Calculated properties

We ran DFT (LDA) on Mn2Ga2Se5 (P-3m1) (remark: not the ground state; without LO-TO splitting) and found that its highest phonon wavenumber at q = 0 (without LO–TO splitting) is 287 cm^-1.